Simulation summary

clean Rh(111) surface, recoil ejection of Rh from the surface, Rh PKA (outermost, 9 Rh–Rh bonds to the surface), E_PKA = 7.48 eV at 0° to the outward normal, 0.75 nm² cell, 0 K, 1 trajectory
functional: r2SCAN molecular dynamics
vertical rise Δz of Rh at 145.73 fs: 3.55 Å
vertical rise Δz of Rh at 187.73 fs: 4.03 Å
vertical rise Δz of Rh at 241.73 fs: 4.54 Å